Within harmonic transition-state theory on optB88-vdW//rev-vdW-DF2, the reaction Ir(EtCp)(CO)2* → Ir(EtCp)(CO)* + CO* on Ir(111) (remark: the same calculation in rev-vdW-DF2 missed its lab check on barriers) is found to have a base-10 logarithm of the forward reaction rate constant in s⁻¹ at 200 °C of 11.0, a base-10 logarithm of the forward reaction rate constant in s⁻¹ at 300 °C of 11.3, a base-10 logarithm of the forward reaction rate constant in s⁻¹ at 400 °C of 11.6, a lg(k_rev/s⁻¹) at 300 °C, site-normalised, unit coverages of 5.4 and a log10 of the reactive sticking coefficient at 300 °C of 0.0. Within harmonic transition-state theory on rev-vdW-DF2, CH3C(C)O* + O* → CH2C(C)O* + OH* on Mo(321) (remark: this method missed its lab check on barriers) is found to have a log10 of the site-normalized forward rate constant in s⁻¹ at unit coverages, 200 °C of -0.3, a log10 of the site-normalized forward rate constant in s⁻¹ at unit coverages, 300 °C of 1.9, a log10 of the site-normalized forward rate constant in s⁻¹ at unit coverages, 400 °C of 3.5 and a lg(k_rev/s⁻¹) at 300 °C, site-normalised, unit coverages of 7.4. cyclo[C(CH2CH3)(SiI)CHCHCHCH]* to cyclo[C(CH2CH3)(Si)CHCHCHCH]* + I* over Ni-terminated δ-Ni2Si(100) (axes b < a < c) was studied in harmonic transition-state theory on RPBE//rev-vdW-DF2, where its base-10 logarithm of the forward reaction rate constant in s⁻¹ at 200 °C equals 12.3, its base-10 logarithm of the forward reaction rate constant in s⁻¹ at 300 °C equals 12.4, its base-10 logarithm of the forward reaction rate constant in s⁻¹ at 400 °C equals 12.5 and its lg(k_rev/s⁻¹) at 300 °C, site-normalised, unit coverages equals 3.0. Within harmonic transition-state theory on rev-vdW-DF2, the elementary step *HF → *F + *H on Rh(111) (remark: this method missed its lab check on barriers) is found to have a base-10 logarithm of the forward reaction rate constant in s⁻¹ at 200 °C of 7.2, a base-10 logarithm of the forward reaction rate constant in s⁻¹ at 300 °C of 8.0, a base-10 logarithm of the forward reaction rate constant in s⁻¹ at 400 °C of 8.5, a lg(k_rev/s⁻¹) at 300 °C, site-normalised, unit coverages of 7.4 and a log10 of the reactive sticking coefficient at 300 °C of -3.9.